Computed values

[TASK] BeMgSi2P4 [I-4]: electron effective mass m* = 0.37 m0